DFT results

At the r2SCAN with HSE06 band edges level, nickel on the indium site (Ni_In) in InAl7N8 (space group Cm) (in equilibrium with the phases into which the crystal would decompose) shows a formation energy with Fermi level at valence band top (charge +3) of 1.25 eV, a formation energy with Fermi level at valence band top (charge +2) of 0.97 eV, a formation energy with Fermi level at valence band top (charge +1) of 1.08 eV, a formation energy with Fermi level at valence band top (charge 0) of 1.78 eV, a formation energy with Fermi level at valence band top (charge -1) of 4.51 eV and a formation energy with Fermi level at valence band top (charge -2) of 9.12 eV. According to DFT (r2SCAN), a (011)-oriented Ba3B2N4 surface (space group P2_12_12_1) (top layer half a layer of Ba2N2, then Ba) has a surface energy of 0.61 J/m². At the hybrid DFT (HSE06) level, bromine on the sulfur site (Br_S) in cubic Na2S shows a transition level above valence band (+1/0) of 3.42 eV and a transition level below conduction band (+1/0) of 0.11 eV. According to r2SCAN with HSE06 band edges, nitrogen on the oxygen site (N_O) in α-Ga4GeO8 (site 4i at 0.11 0 0.7) has a transition level above valence band (+1/0) of 0.63 eV, a transition level below conduction band (+1/0) of 3.62 eV, a transition level above valence band (0/-1) of 2.69 eV and a transition level below conduction band (0/-1) of 1.56 eV. At the hybrid DFT (HSE06) level, diffusion of aluminum-site zinc via aluminum vacancies in AlAs (zinc-blende, q = -4) (remark: The guest and the vacancy have formal charges of one sign, so they may repel, and be kept together only by the definition; this method missed its lab check) shows a migration barrier (in all three dimensions) of 1.76 eV. According to DFT (r2SCAN), a (211)-oriented Mg2ZnN2 surface (space group I4/mmm) (top layer Mg, then N) has an outer atoms move out from slab middle (Mg) of -0.07 Å. According to r2SCAN with HSE06 band edges, aluminum on the germanium site (Al_Ge) in chalcopyrite ZnGeAs2 (space group I-42d) (in the growth that favours it most) has a formation energy with Fermi level in mid gap of -0.10 eV. At the DFT (r2SCAN) level, the (001) surface of Ca2Zn3Ga4Ge (space group P-4m2) (ending in Zn over 2 Ga and, on the other side, ending in Ca over Ga) shows a mean surface energy of 1.11 J/m² and a mean tensile surface stress averaged over directions of -0.6 N/m. At the r2SCAN with HSE06 band edges level, a zinc-site vacancy (V_Zn) in spinel ZnAl2S4 shows a zero phonon line (electron capture at charge +2) of 1.95 eV, a relaxation energy (electron capture at charge +2) of 1.12 eV, an emission peak if radiative (electron capture at charge +2) of 0.83 eV and an emission width at 300 K (electron capture at charge +2) of 0.60 eV. At the r2SCAN+rVV10 with HSE06 band edges level, Se on Sb's site in Sb8Se3S9 (space group P-1) (site 2i at 0.36 0.17 0.47) shows a transition level above valence band (+1/-1) of 0.54 eV and a transition level below conduction band (+1/-1) of 1.14 eV. According to hybrid DFT (HSE06), fluorine on the oxygen site (F_O) in AgZn2GaO4 (space group I-42m) has a transition level above valence band (+1/0) of 1.62 eV and a transition level below conduction band (+1/0) of 0.03 eV. At the DFT (r2SCAN) level, the (21-30) surface of γ-MnS (space group P63mc) (ending in MnS over MnS) shows a surface energy of 0.61 J/m². In the lab, LuVO4 (I41/amd) shows a density of 6.266 g/cm³ (zircon-type, single crystal, 296 K, X-ray density, single-crystal X-ray diffraction). According to DFT (r2SCAN), zircon LuVO4 has an energy above hull of 0.0 meV/atom, a cohesive energy of 6.64 eV/atom and a density of 6.30 g/cm³. According to hybrid DFT (HSE06), a (101)-oriented anti-K2NiF4-type Ba4As2O surface (top layer half a layer of BaO, then Ba, from the bulk band edges) has an ionization energy of 2.31 eV. According to DFT (r2SCAN), the calcium-nitrogen pair (Ca_Hf–N_O) in monoclinic HfO2 (space group P2_1/c) has a binding energy (positive if they attract) (Ca_Hf(-2) + N_O(+4) → Ca_Hf–N_O(+2)) of 2.66 eV, a binding energy (positive if they attract) (Ca_Hf(-2) + N_O(+2) → Ca_Hf–N_O(0)) of 1.42 eV, a binding energy (positive if they attract) (Ca_Hf(-2) + N_O(0) → Ca_Hf–N_O(-2)) of 0.13 eV and a binding energy (positive if they attract) (Ca_Hf(-2) + N_O(-1) → Ca_Hf–N_O(-3)) of -0.75 eV. At the DFT (r2SCAN) level, a (123)-oriented VIr2Al8 surface (space group Immm) (top layer VIr2Al8, then VIr2Al8) shows an outer atoms move out from slab middle (V) of -0.17 Å. According to r2SCAN+rVV10, a (01-1)-oriented C2H7GdO8S surface (space group P-1) (top layer H (out of HO), then H (out of GdC2H2O2), O, O, H, H, H, GdC2HO2 (out of GdC2H2O2), O (out of HO) and O) has a surface energy of 0.46 J/m². At the r2SCAN+rVV10 with HSE06 band edges level, niobium on the zirconium site (Nb_Zr) in 1T-ZrS2 (space group P-3m1) (in the growth that favours it most) shows a formation energy with Fermi level at valence band top (charge +1) of -0.28 eV, a formation energy with Fermi level at valence band top (charge 0) of 0.72 eV and a formation energy with Fermi level at valence band top (charge -1) of 2.16 eV. At the r2SCAN+rVV10 level, a neutral copper-site vacancy (V_Cu) in stannite Cu2HgSiTe4 (space group I-42m) (Cu-rich) shows a unrelaxed formation energy of 0.30 eV. According to r2SCAN+rVV10 with HSE06 band edges, Sn on Se's site in Zr3Sn2Se8 (space group C2/m) (site 4i at 0.11 0 0.4) (remark: further charges may be stable) has a unpaired electrons (charge +4) of 0.00, a unpaired electrons (charge +3) of 1, a unpaired electrons (charge +1) of 1 and a unpaired electrons (charge -2) of 0.00. At the r2SCAN+rVV10 with HSE06 band edges level, Si vacancy in SiSe2 (space group I-42d) (in the growth that favours it most) (remark: further charges may be stable) shows a formation energy with Fermi level in mid gap of 1.86 eV. At the hybrid DFT (HSE06) level, Dy on Ba's site in Ba4Nb2TeO12 (space group R3m) (site 3a at 0 0 0) (remark: 4f levels left out) shows a transition level above valence band (+1/-1) of 2.61 eV and a transition level below conduction band (+1/-1) of 1.82 eV. At the hybrid DFT (HSE06) level, the carbon-silicon pair (C_O–Si_Ga) in β-Ga2O3 (space group C2/m) (remark: C_O–Si_Ga(+5) may not be converged) shows a transition level above valence band (+5/+1) of 2.11 eV and a transition level below conduction band (+5/+1) of 2.07 eV. According to DFT (r2SCAN), the (11-20) surface of PKU-5 (Al4B6O15) (ending in O over B, from the bulk band edges) has an electron affinity of 1.46 eV.